Simulation summary

Formula, Symmetry, expt., Method, Result
LaRh2B2N, I4/mmm, -, GGA-PBEsol, elastic constant C33 349.2 GPa; elastic constant C44 75.80 GPa; Poisson's ratio (Hill average) 0.320; longitudinal speed of sound in a polycrystal 6.269 km/s; transverse speed of sound in a polycrystal 3.228 km/s; elastic Debye temperature 465.8 K
BaRuCuGe2, I-4m2, -, HSE, elastic constant C33 62.41 GPa; elastic constant C44 42.02 GPa; Poisson's ratio (Hill average) 0.296; longitudinal speed of sound in a polycrystal 3.790 km/s; transverse speed of sound in a polycrystal 2.040 km/s; elastic Debye temperature 244.8 K
LaRhGa5, P4/mmm, -, GGA-PBEsol, elastic constant C33 162.1 GPa; elastic constant C44 53.50 GPa; Poisson's ratio (Hill average) 0.256; longitudinal speed of sound in a polycrystal 4.643 km/s; transverse speed of sound in a polycrystal 2.658 km/s; elastic Debye temperature 329.8 K
Ni2CuGa, P4/mmm, -, HSE, elastic constant C33 225.3 GPa; elastic constant C44 117.7 GPa; Poisson's ratio (Hill average) 0.300; longitudinal speed of sound in a polycrystal 5.543 km/s; transverse speed of sound in a polycrystal 2.960 km/s; elastic Debye temperature 436.5 K
ZnCd5Se2Te4, P3m1, -, GGA-PBEsol, elastic constant C33 78.81 GPa; elastic constant C44 12.73 GPa; Poisson's ratio (Hill average) 0.349; longitudinal speed of sound in a polycrystal 3.362 km/s; transverse speed of sound in a polycrystal 1.618 km/s; elastic Debye temperature 172.3 K
ZrSiC2, P3m1, -, GGA-PBEsol, elastic constant C33 224.3 GPa; elastic constant C44 33.24 GPa; Poisson's ratio (Hill average) 0.356; longitudinal speed of sound in a polycrystal 7.211 km/s; transverse speed of sound in a polycrystal 3.412 km/s; elastic Debye temperature 484.4 K
WPtMo2S8, P-6m2, -, rVV10, elastic constant C33 52.39 GPa; elastic constant C44 11.34 GPa; Poisson's ratio (Hill average) 0.272
CdSnO3, R3c, "CdSnO3 (perovskite structure, Pnma): longitudinal speed of sound = 6.33 km/s (polycrystal), transverse speed of sound = 3.38 km/s (polycrystal)", GGA-PBEsol, elastic constant C33 197.4 GPa; elastic constant C44 72.13 GPa; highest zone-centre vibration of the computed cell 676.1 cm⁻¹; Poisson's ratio (Hill average) 0.308; longitudinal speed of sound in a polycrystal 5.900 km/s; transverse speed of sound in a polycrystal 3.107 km/s